DFT results

Compound; Space group; Functional; Largest site-resolved magnetic moment [Bohr magnetons]; μ_0M_s [T]; Magnitude of the spin polarisation of the Fermi-level density of states [%]; Energy advantage of parallel spin alignment over the best alternative arrangement [meV per magnetic atom]
GaZr2MoN5; C2/m, #12; r2SCAN; 0.36; 0.00; 0.00; -23